compound; symmetry; system; functional; remark; result
GaN capped with SiO2 on its polar surfaces; -; "O atom (bonded to 2 Si at 1.60 to 1.64 Å with an angle of 157°; 2.2 Å from the defect's centre; 3.1 Å into the amorphous SiO2 from the interface at the Ga face (0001) of GaN) at an O vacancy (charge 0; 2.5 Å into the amorphous SiO2 from the interface at the Ga face (0001) of GaN) in a stack"; HSE06 ΔSCF; "atoms' shifts narrowly missed their lab check; one small model of the interface"; core-level O 1s binding-energy shift (relative to the mean line inside the amorphous SiO2 without the defect) -0.38 eV
Re_4 cluster on the clean W-terminated WC(0001) surface; -; lowest form found, unreacted with the surface; r²SCAN+rVV10; this method missed its lab check; "binding energy per atom against isolated adatoms (positive if bound) 0.40 eV; energy to detach one atom as an isolated adatom 0.95 eV; energy per atom relative to the bulk metal 1.29 eV; binding energy per atom against free atoms (positive if bound) 6.67 eV; energy to split into adsorbed clusters of 2 and 2 atoms 1.69 eV"
H_i near the Al2SiO5/GaN(0001) interface; -; 1.8 Å into the amorphous Al2SiO5 from interface 1, the Ga face, (0001), of GaN against Al2SiO5, bonded to 1 O at charge +1, bonded to 1 Si at charge -1; HSE06; "one site in one model; the H stays a proton, with its electrons on the stack's own atoms"; "net spin moment (charge state 0) 1 μB; length of the H atom's shortest bond, to O (charge state 0) 0.970 Å; intrinsic atomic orbital (IAO) charge of the H atom (charge state 0) 0.39 e; largest Hirshfeld spin of one atom, on Ga (charge state 0) 0.39 μB"
BN; F-43m; N-on-B antisite defect (N_B), net spin 0 μB at charge 0 and 1 μB at charge -1; HISS; "a lower electronic state was found; such values missed their lab check"; "relaxation energy (charge 0, from the geometry of charge -1) 2.41 eV; Huang Rhys factor (charge 0, from the geometry of charge -1) 23; effective phonon energy (charge 0, along the 0/-1 configuration coordinate) 102 meV; effective phonon energy (charge -1, along the 0/-1 configuration coordinate) 80 meV; emission width at 0 K (hole capture at charge -1) 0.71 eV"
bare Mo(110); -; "band of the umbrella of CH3 bonded to three Mo (mixed with the antisymmetric deformation of CH3 bonded to three Mo; one mode per cell) at the reacting site before the step Me* + H* → CH4 (earlier: CH4 dissociates at a bond to H), 1.1 nm² cell"; PBEsol; not checked against measurements; infrared intensity (per cell, field normal to the surface) 10 km/mol
H3PO4 attack on Ga(OH)2(H2O)–OIn(OH)2(H2O) with rupture of the Ga–O bond in aqueous solution (molecular model of indium, gallium, zinc or tin oxides such as IGZO or ITO); -; 3 further explicit waters, etchant at 1 mol/L, a path on which the metal first binds the new group; ωB97M-V/SMD//B3LYP-D4; "this method missed its lab check; includes the metal's uptake of water; the metal may hold too few waters; forms with a further bridge, which can be much lower, were left out"; "Gibbs energy of the reactant complex relative to the separated reactants (25 °C) -81.6 kJ/mol; Gibbs energy of the first transition state relative to the separated reactants (Ga-O forms and H transfer, 25 °C) -70.0 kJ/mol; Gibbs energy of the intermediate relative to the separated reactants (with the bond whole and a new group other than water on the metal, 25 °C) -96.3 kJ/mol; Gibbs energy of the second transition state relative to the separated reactants (Ga-O breaks, 25 °C) -50.0 kJ/mol; Gibbs energy of the product complex relative to the separated reactants (25 °C) -80.0 kJ/mol"
the reaction SiCl4* → SiCl3* + Cl* on Si-terminated NbSi2(10-12) precovered with 16.3 F per nm²; -; 1.53 nm² cell; harmonic transition-state theory on RPBE//rev-vdW-DF2; "the layer has a lower arrangement that the search missed; the barrier may be too high, as the path starts above the reactants' lowest state; the surface itself rearranges; counts from the reactant's rearranged layer; the top may be too high, as its layer is in a higher form than the reactant's; may include a further rebuilding of the surface; may be too fast, as any rise to the separated fragments isn't counted"; log10 of the reaction probability per collision from the gas (300 °C, if the layer doesn't block it) -45.9
metal-ferroelectric-metal stack of (111)-oriented Pca2_1 Hf0.5Zr0.5O2 and Rh(111) electrodes at zero bias; -; 6 cation planes thick, ordered alloy, fcc Rh strained to fit the film, abrupt single-domain model, polarization counted from cubic fluorite, with 1/2 O added for each outermost cation at its top interface, polarized toward the top interface, at the interface that the polarization points away from; r²SCAN+rVV10; not checked against measurements; "distance from the film's outermost cations to the electrode's first plane 2.89 Å; buckling of the electrode's first plane 0.17 Å; Bader charge of the nearer half of the electrode 1.13 e/nm²; mean Bader charge of the film's outermost O -1.22 e; greatest height of the film's O beyond its outermost cations 1.01 Å"